Computed values

breakdown of CHC already adsorbed on molybdenum (321) into CH* and adsorbed C was studied in rev-vdW-DF2 (remark: this method missed its lab check), where its forward activation barrier from the adsorbed reactant equals 1.33 eV.
EtCp(ads) → cyclo[C(CH2CH2)CHCHCHCH](ads) + H(ads) on Ru(10-11) was studied in rev-vdW-DF2 (remark: this method missed its lab check), where its forward activation barrier from the adsorbed reactant equals 0.46 eV.